DFT results

Q: What does ωB97M-V/SMD//B3LYP-D4 give for Int2 (Hf(OH)3-OHf(OH)3 + H3PO4, Hf–O cleavage, HfO2 cluster model, aq.) (no further explicit waters, etchant at 1 mol/L, a path on which the metal first binds the new group; at this point: with the bond whole and a new group other than water on the metal)?
A: The Wiberg bond index (WBI) for the Hf-O bond to the departing group is 0.94, the IAO atomic charge at the Hf centre is 1.88 e and the net atomic charge of the leaving O from IAO population analysis is -0.85 e.

Task: estimate the ωB97M-V/SMD//B3LYP-D4 result for Hf(OH)F2-OHf(OH)3 (solvent: water) (reactant state, dash marks the bond to be attacked).
Answer: Wiberg bond index (WBI) for the Hf-O bond to the departing group 0.97, IAO atomic charge at the Hf centre 1.98 e, net atomic charge of the leaving O from IAO population analysis -0.85 e, energy of the highest occupied molecular orbital -11.119 eV and energy of the lowest unoccupied molecular orbital (which may be diffuse) 0.502 eV

Q: What does ωB97M-V/SMD//B3LYP-D4 give for the third intermediate in the aqueous cleavage of the Hf-O bond of Hf(OH)3-OTi(OH)3 (a cluster model of doped or mixed HfO2) by H2O2 (keeping its O-O bond) (3 further explicit waters, etchant at 1 mol/L, a path on which the metal first binds the new group; at this point: with the bond whole and a new group other than water on the metal)?
A: The Wiberg bond index (WBI) for the Hf-O bond to the departing group is 0.42, the IAO atomic charge at the Hf centre is 1.70 e and the net atomic charge of the leaving O from IAO population analysis is -0.81 e.